Formula & Case & Theory & Remark & Result \\
\hline
bare Co(0001) & surface Co atom (bonded to 12 Co; 1.9 Å below the surface's top heavy atom; one of 16 alike) & r2SCAN ΔSCF on r2SCAN+rVV10 geometries & about the mean of a spin-split line & Co 2p3/2 chemical shift referenced to the substrate's own Co 2p3/2 line 0.06 eV; initial-state contribution to the Co 2p3/2 core-level shift relative to the substrate peak 0.04 eV; ΔBE_final(Co 2p3/2) vs. substrate peak 0.02 eV \\
bare CoSi2(111), ending in a Si-Co-Si trilayer & Co atom (in C4CoO4; bonded to 4 C, and to Si of the surface; Co-C 1.75 to 2.02 Å, Co-surface Si 2.28 Å) of reacted Co2(CO)8 (split into 2 × C4CoO4 (on Co and Si)), coverage 0.91 per nm² & RPBE ΔSCF on r2SCAN+rVV10 geometries & its lab check passed, but had no case like this; other products may be lower; less sure for a transition metal in a compound & Co 2p3/2 chemical shift referenced to the substrate's own Co 2p3/2 line 1.10 eV \\